r2SCAN meta-GGA predicts that rhombohedral MgCaC$_{2}$N$_{4}$ (R-3m, no. 166) has an effective mass of electrons of 0.83 m_0.